DFT results

Within rVV10, BiTlSe<sub>3</sub> (space group R3m) is found to have a volume of 28.9 Å³ per atom.

LiAlS<sub>2</sub> (space group R-3m) was studied in r2SCAN meta-GGA, where its volume equals 19.5 Å³ per atom.

Within optB86b-vdW, CsAuO<sub>2</sub> (space group C2/m) is found to have a volume of 20.3 Å³ per atom.

Pb<sub>6</sub>S<sub>5</sub>Te (space group C2/m) was studied in SevenNet-0 (machine-learned potential), where its volume equals 28.5 Å³ per atom.

Within r2SCAN meta-GGA, Al<sub>2</sub>SSe<sub>2</sub> (space group Imm2) is found to have a volume of 24.4 Å³ per atom.

Within HISS+SOC, Rh2GaB2 (space group I4/mmm) is found to have a volume of 10.8 Å³ per atom.

Within r2SCAN meta-GGA, SrCoF<sub>6</sub> (space group R-3m) is found to have a volume of 12.6 Å³ per atom.

Within DFT (PBEsol), Ba<sub>2</sub>RuGaO<sub>6</sub> (space group Fm-3m) (remark: not the ground state) is found to have a volume of 12.5 Å³ per atom.

Within HSE06 hybrid DFT, TiSi<sub>4</sub>C<sub>5</sub> (space group Imm2) is found to have a volume of 10.8 Å³ per atom.

Within r2SCAN meta-GGA, Al2Ga2GeAs2Se (space group C2) is found to have a volume of 23.3 Å³ per atom.

Within revTPSS, NaCdIrH6 (space group F-43m) is found to have a volume of 9.2 Å³ per atom.

InGa3Ge4O14 (space group R-3m) was studied in DFT (PBEsol), where its volume equals 9.9 Å³ per atom.

HgGa4P4Te (space group R3m) (-1.2% biaxial strain in the (0001) plane) was studied in DFT-LDA, where its volume equals 21.6 Å³ per atom.

Within HISS+SOC, Cu<sub>2</sub>In<sub>2</sub>SSe<sub>3</sub> (space group C2) is found to have a volume of 23.7 Å³ per atom.

Ga3AlN4 (space group R3m) was studied in HSE06 hybrid DFT, where its volume equals 11.1 Å³ per atom.

LiIrO<sub>2</sub> (space group P-3m1) was studied in DFT (PBEsol), where its volume equals 10.3 Å³ per atom.

Within HSE06 hybrid DFT, Mg<sub>2</sub>Zn<sub>3</sub>S<sub>4</sub>Te (space group R3m) (+0.75% biaxial strain in the (0001) plane) is found to have a volume of 23.1 Å³ per atom.

Within DFT-LDA, Ba<sub>4</sub>TeSe<sub>3</sub> (space group R-3m) is found to have a volume of 35.7 Å³ per atom.

Cu4ZnGe2 (space group P4/mmm) was studied in r2SCAN meta-GGA, where its volume equals 13.9 Å³ per atom.

Within r2SCAN meta-GGA, Cr<sub>2</sub>Pd (space group P4/nmm) (at 2 GPa) is found to have a volume of 12.5 Å³ per atom.

Within r2SCAN meta-GGA, RbNS<sub>3</sub> (space group R3m) is found to have a volume of 26.2 Å³ per atom.

BaLaPd2P2 (space group P-3m1) was studied in HSEsol+SOC, where its volume equals 22.0 Å³ per atom.

Within vdW-DF3-opt2, Al<sub>5</sub>P<sub>2</sub>As<sub>2</sub>Sb (space group R3m) (at 6 GPa) is found to have a volume of 21.7 Å³ per atom.

Within optB88-vdW, Y<sub>2</sub>BiO<sub>2</sub> (space group I4/mmm) is found to have a volume of 20.2 Å³ per atom.